Calculated properties

At the r2SCAN level, an O atom (bonded to 1 In, 1 Ga and 2 Zn; 3.39 Å from the defect) at an O vacancy holding one H (charge +1; as H on metal; the missing O was bonded to 2 In and 2 Zn; nearest metals Zn at 1.8 Å, Zn at 1.9 Å, In at 2.2 Å, In at 2.6 Å and Ga at 3.4 Å) in amorphous mixed oxide of indium, gallium and zinc in the atomic proportions 2:1:2 (remark: not checked against measurements; a learned potential made the glass; without the cell's charged background, about 0.2 eV higher per unit of positive charge; with the core hole its sign may differ) shows an initial-state O 1s core-level binding energy shift relative to the O average in the defect-free film of 0.19 eV and an initial-state chemical shift of the O 1s XPS binding energy from the same atom's defect-free value of 0.06 eV.

According to r2SCAN, an O atom (bonded to 3 In and 1 Zn; 2.61 Å from the defect) at an O vacancy holding one H (charge -1; as H on metal; the missing O was bonded to 2 In and 2 Zn; nearest metals In at 1.6 Å, In at 1.9 Å, In at 2.5 Å, Zn at 2.5 Å and Zn at 2.8 Å) in amorphous mixed oxide of indium, gallium and zinc in the atomic proportions 5:1:6 (remark: not checked against measurements; a learned potential made the glass; it may ionize in a larger cell; metals trap two of the electrons, and in HSE06 such forms are almost never as stable as charge +1; includes a lasting rearrangement of the glass; without the cell's charged background, about 0.2 eV higher per unit of positive charge; with the core hole its sign may differ) has an initial-state O 1s core-level binding energy shift relative to the O average in the defect-free film of 0.26 eV and an initial-state chemical shift of the O 1s XPS binding energy from the same atom's defect-free value of 0.24 eV.

According to r2SCAN, an O atom (bonded to 2 In and 2 Zn; 3.61 Å from the defect) at interstitial H (charge +1; as a hydroxyl; nearest metals Ga at 2.4 Å, In at 2.6 Å, Zn at 2.7 Å, Zn at 2.7 Å and Ga at 2.9 Å) in InGaZnO4 (amorphous, quench rate = 3 K/ps) (remark: not checked against measurements; a learned potential made the glass; without the cell's charged background, about 0.2 eV higher per unit of positive charge; with the core hole its sign may differ) has an initial-state O 1s core-level binding energy shift relative to the O average in the defect-free film of -0.03 eV and an initial-state chemical shift of the O 1s XPS binding energy from the same atom's defect-free value of 0.05 eV.

At the r2SCAN level, an O atom (bonded to 3 In and 1 Ga; 3.54 Å from the defect) at interstitial H (charge -1; as a hydroxyl; nearest metals In at 2.5 Å, In at 2.7 Å, Zn at 2.8 Å, Zn at 2.8 Å and In at 2.9 Å) in amorphous mixed oxide of indium, gallium and zinc in the atomic proportions 2:1:1 (remark: not checked against measurements; a learned potential made the glass; the structure isn't a minimum in HSE06; metals trap two of the electrons, and in HSE06 such forms are almost never as stable as charge +1; includes a lasting rearrangement of the glass; without the cell's charged background, about 0.2 eV higher per unit of positive charge; with the core hole its sign may differ) shows an initial-state O 1s core-level binding energy shift relative to the O average in the defect-free film of 0.55 eV and an initial-state chemical shift of the O 1s XPS binding energy from the same atom's defect-free value of 0.27 eV.

At the r2SCAN level, an O atom (bonded to 1 In and 3 Zn; 3.23 Å from the defect) at an O vacancy (charge 0; the missing O was bonded to 1 In and 3 Zn; nearest metals Zn at 1.7 Å, In at 1.9 Å, Zn at 2.1 Å, Zn at 2.4 Å and Zn at 3.2 Å) in amorphous In-Zn oxide (In:Zn = 1:3) (remark: not checked against measurements; a learned potential made the glass; it may ionize in a larger cell; with the core hole its sign may differ) shows an initial-state O 1s core-level binding energy shift relative to the O average in the defect-free film of -0.05 eV and an initial-state chemical shift of the O 1s XPS binding energy from the same atom's defect-free value of 0.17 eV.

At the r2SCAN level, an O atom (bonded to 2 In and 2 Zn; 2.65 Å from the defect) at an O vacancy holding two H (charge +2; as one H on metal and a hydroxyl; the missing O was bonded to 3 In and 1 Zn; nearest metals Zn at 1.9 Å, In at 2.1 Å, In at 2.2 Å, In at 2.4 Å and In at 3.6 Å) in amorphous mixed oxide of indium, gallium and zinc in the atomic proportions 4:1:1 (remark: not checked against measurements; a learned potential made the glass; without the cell's charged background, about 0.2 eV higher per unit of positive charge; with the core hole its sign may differ) shows an initial-state O 1s core-level binding energy shift relative to the O average in the defect-free film of -0.49 eV and an initial-state chemical shift of the O 1s XPS binding energy from the same atom's defect-free value of -0.05 eV.

According to r2SCAN, an O atom (bonded to 2 In and 2 Ga; 2.85 Å from the defect) at an O vacancy (charge +2; the missing O was bonded to 2 In and 1 Ga; nearest metals In at 2.2 Å, In at 2.4 Å, Ga at 2.8 Å, Ga at 3.1 Å and Ga at 3.4 Å) in In-Ga-O in the amorphous phase (In:Ga at. ratio 1:1) (remark: not checked against measurements; a learned potential made the glass; includes a lasting rearrangement of the glass; without the cell's charged background, about 0.2 eV higher per unit of positive charge; with the core hole its sign may differ) has an initial-state O 1s core-level binding energy shift relative to the O average in the defect-free film of 0.11 eV and an initial-state chemical shift of the O 1s XPS binding energy from the same atom's defect-free value of -0.43 eV.

According to r2SCAN, an O atom (bonded to 3 Ga; 2.85 Å from the defect) at an O vacancy holding one H (charge -1; as H on metal; the missing O was bonded to 3 Ga; nearest metals Ga at 1.6 Å, Ga at 1.9 Å, Ga at 2.4 Å, Ga at 3.2 Å and Ga at 3.5 Å) in Ga2O3 in the amorphous phase (remark: not checked against measurements; a learned potential made the glass; metals trap two of the electrons, and in HSE06 such forms are almost never as stable as charge +1; without the cell's charged background, about 0.2 eV higher per unit of positive charge; with the core hole its sign may differ) has an initial-state O 1s core-level binding energy shift relative to the O average in the defect-free film of -0.07 eV and an initial-state chemical shift of the O 1s XPS binding energy from the same atom's defect-free value of -0.18 eV.

According to r2SCAN, an O atom (bonded to 1 In, 1 Ga and 2 Zn; 3.67 Å from the defect) at an O vacancy (charge +2; the missing O was bonded to 2 Ga and 1 Zn; nearest metals Ga at 1.8 Å, Zn at 2.0 Å, Ga at 2.7 Å, Zn at 3.0 Å and Zn at 3.5 Å) in amorphous mixed oxide of indium, gallium and zinc in the atomic proportions 1:3:6 (remark: not checked against measurements; a learned potential made the glass; includes a lasting rearrangement of the glass; without the cell's charged background, about 0.2 eV higher per unit of positive charge; with the core hole its sign may differ) has an initial-state O 1s core-level binding energy shift relative to the O average in the defect-free film of -0.39 eV and an initial-state chemical shift of the O 1s XPS binding energy from the same atom's defect-free value of -0.12 eV.

According to r2SCAN, an O atom (bonded to 2 In and 1 Ga; 3.24 Å from the defect) at interstitial H (charge -1; as a hydroxyl; nearest metals Zn at 2.3 Å, Zn at 2.3 Å, Zn at 2.5 Å, In at 2.7 Å and In at 3.1 Å) in amorphous mixed oxide of indium, gallium and zinc in the atomic proportions 4:2:3 (remark: not checked against measurements; a learned potential made the glass; it may ionize in a larger cell; metals trap two of the electrons, and in HSE06 such forms are almost never as stable as charge +1; without the cell's charged background, about 0.2 eV higher per unit of positive charge; with the core hole its sign may differ) has an initial-state O 1s core-level binding energy shift relative to the O average in the defect-free film of 0.14 eV and an initial-state chemical shift of the O 1s XPS binding energy from the same atom's defect-free value of -0.15 eV.

According to r2SCAN, an O atom (bonded to 3 Zn; 3.21 Å from the defect) at an O vacancy holding two H (charge 0; as two H on metals; the missing O was bonded to 1 Ga and 3 Zn; nearest metals Zn at 1.6 Å, Ga at 1.9 Å, Zn at 1.9 Å, Zn at 3.0 Å and Zn at 3.2 Å) in Ga-Zn-O in the amorphous phase (Ga:Zn at. ratio 1:2) (remark: not checked against measurements; a learned potential made the glass; with the core hole its sign may differ) has an initial-state O 1s core-level binding energy shift relative to the O average in the defect-free film of -0.34 eV and an initial-state chemical shift of the O 1s XPS binding energy from the same atom's defect-free value of 0.30 eV.

According to r2SCAN, an O atom (bonded to 2 In and 1 Ga; 3.78 Å from the defect) at an O vacancy holding one H (charge +1; as H on metal; the missing O was bonded to 2 In and 1 Ga; nearest metals Ga at 1.9 Å, In at 2.2 Å, In at 2.4 Å, Ga at 3.0 Å and Ga at 3.4 Å) in amorphous In-Ga oxide (In:Ga = 1:2) (remark: not checked against measurements; a learned potential made the glass; without the cell's charged background, about 0.2 eV higher per unit of positive charge; with the core hole its sign may differ) has an initial-state O 1s core-level binding energy shift relative to the O average in the defect-free film of -0.43 eV and an initial-state chemical shift of the O 1s XPS binding energy from the same atom's defect-free value of -0.05 eV.